r2SCAN on HSE06 geometries predicts that the point defect Fe_Ti in anatase TiO2 (charge +2, spin 2, about Cs symmetry, nucleus: Ti with 6 O at 1.89 to 2.03 Å, 3.02 Å from the atom with the most spin) (remark: hardly checked against measurements for such a metal; a lower, rearranged state exists; in a test radical the isotropic part was over 25% off the all-electron value) has an isotropic ⁴⁷Ti hyperfine coupling a of -1.47 MHz and an axial ⁴⁷Ti hyperfine coupling b (A∥ = a + 2b) of -0.23 MHz.
DD-PBE0 on HSE06 geometries predicts that the V_Ti–V_O center in antiferrodistortive SrTiO3 (charge -1, spin 1/2, on the O site with 4 Sr and 2 Ti at a mean 2.49 Å, about C1 symmetry, nucleus: Ti with 6 O at 1.84 to 2.03 Å, 2.0 Å from the atom with the most spin) (remark: this charge is never the stable one; some of the distortion may be the host's own) has an isotropic ⁴⁷Ti hyperfine coupling a of 3.67 MHz, an axial ⁴⁷Ti hyperfine coupling b (A∥ = a + 2b) of -0.46 MHz, a quadrupole coupling eQVzz/h of ⁴⁷Ti of -18.1 MHz and a net spin on the atom (in its Voronoi cell) of -0.035 electrons.